## Pd<sub>3</sub>Li<sub>2</sub>B (space group P4<sub>3</sub>32, cubic)
r²SCAN results
volume-normalized absorption cross section of a small nanosphere in water (400–700 nm): 19 μm²/μm³
volume-normalized absorption cross section of a small nanosphere in water (700–1350 nm): 5.9 μm²/μm³

## GaTi<sub>3</sub>B<sub>4</sub> (space group Pmmm, orthorhombic)
r²SCAN results
volume-normalized absorption cross section of a small nanosphere in water (400–700 nm): 13 μm²/μm³
volume-normalized absorption cross section of a small nanosphere in water (700–1350 nm): 5.2 μm²/μm³

## CuSbSe (space group Pnma)
r²SCAN results
volume-normalized absorption cross section of a small nanosphere in water (400–700 nm): 11 μm²/μm³
volume-normalized absorption cross section of a small nanosphere in water (700–1350 nm): 3.4 μm²/μm³

## ScCsCl<sub>3</sub> (space group P6<sub>3</sub>/mmc, hexagonal)
r2SCAN+rVV10 results
volume-normalized absorption cross section of a small nanosphere in water (400–700 nm): 1.8 μm²/μm³
volume-normalized absorption cross section of a small nanosphere in water (700–1350 nm): 17 μm²/μm³

## Al<sub>6</sub>Au<sub>2</sub>Ca<sub>2</sub>Si<sub>3</sub> (space group I4mm, tetragonal)
r²SCAN results
volume-normalized absorption cross section of a small nanosphere in water (400–700 nm): 11 μm²/μm³
volume-normalized absorption cross section of a small nanosphere in water (700–1350 nm): 6.0 μm²/μm³

## Al<sub>2</sub>AuNi<sub>3</sub>Hf<sub>2</sub> (space group P3m1, trigonal)
r²SCAN results
volume-normalized absorption cross section of a small nanosphere in water (400–700 nm): 12 μm²/μm³
volume-normalized absorption cross section of a small nanosphere in water (700–1350 nm): 7.2 μm²/μm³

## AuSc<sub>4</sub>AsSe<sub>2</sub> (space group P2/m, monoclinic)
r²SCAN results
volume-normalized absorption cross section of a small nanosphere in water (400–700 nm): 19 μm²/μm³
volume-normalized absorption cross section of a small nanosphere in water (700–1350 nm): 11 μm²/μm³

## Al<sub>3</sub>Pt<sub>4</sub>PdY<sub>2</sub> (space group P-4m2, tetragonal)
r²SCAN results
volume-normalized absorption cross section of a small nanosphere in water (400–700 nm): 21 μm²/μm³
volume-normalized absorption cross section of a small nanosphere in water (700–1350 nm): 5.5 μm²/μm³

## AgAu3Zn (space group P-1)
r²SCAN results
volume-normalized absorption cross section of a small nanosphere in water (400–700 nm): 30 μm²/μm³
volume-normalized absorption cross section of a small nanosphere in water (700–1350 nm): 1.2 μm²/μm³

## ordered Ba<sub>0.5</sub>Sr<sub>0.5</sub>Al (space group Amm2, orthorhombic)
r²SCAN results
volume-normalized absorption cross section of a small nanosphere in water (400–700 nm): 23 μm²/μm³
volume-normalized absorption cross section of a small nanosphere in water (700–1350 nm): 8.2 μm²/μm³

## Zr<sub>2</sub>S<sub>3</sub> (space group P-31c, trigonal)
r²SCAN results
volume-normalized absorption cross section of a small nanosphere in water (400–700 nm): 18 μm²/μm³
volume-normalized absorption cross section of a small nanosphere in water (700–1350 nm): 11 μm²/μm³

## YB2C (space group Pbam)
r²SCAN results
volume-normalized absorption cross section of a small nanosphere in water (400–700 nm): 23 μm²/μm³
volume-normalized absorption cross section of a small nanosphere in water (700–1350 nm): 10 μm²/μm³